{"formula": "CsSi", "sg": "No. 218", "xc": "DFT-r2SCAN", "formation energy [eV/atom]": -0.17}
{"formula": "C10H15N3O8", "sg": "P1", "xc": "r2SCAN + spin-orbit coupling", "valence spin splitting [meV]": 0.00, "conduction spin splitting [meV]": 0.00}